Computed values

LiGe3Te4 in Cmmm
functional: r²SCAN+rVV10
formation energy: -0.22 eV per atom

Fe5Al4 in I4/mmm, no. 139
functional: r2SCAN meta-GGA
formation energy: -0.17 eV per atom

Pu2Pt3 in Cmce, no. 64
functional: r2SCAN meta-GGA
formation energy: -0.99 eV per atom

Rb2CuTaS4 in Fddd
functional: r2SCAN meta-GGA
formation energy: -1.29 eV per atom

Ba3Sc2O6 in I4/mmm, no. 139
functional: HSE06 hybrid DFT
formation energy: -3.15 eV per atom

Sr3Ag2In9 in Immm, no. 71
functional: r2SCAN meta-GGA
formation energy: -0.43 eV per atom

MgBeSi2N4 in I-4, no. 82
functional: r2SCAN meta-GGA
formation energy: -1.29 eV per atom

ScZr2Sb in Cmcm
functional: r2SCAN meta-GGA
formation energy: -0.63 eV per atom